Computed values

niobium molybdenum carbide Nb<sub>3</sub>MoC<sub>4</sub> (Pm-3m) | r2SCAN meta-GGA | density 7.96 g/cm³ | energy above competing phases 92 meV/atom | cohesive energy 7.35 eV/atom | states at Fermi level 0.42 per eV per atom
magnesium titanium oxide Mg<sub>3</sub>Ti<sub>9</sub>O<sub>16</sub> (Pm) | r2SCAN meta-GGA | density 4.14 g/cm³ | energy above competing phases 44 meV/atom | cohesive energy 6.37 eV/atom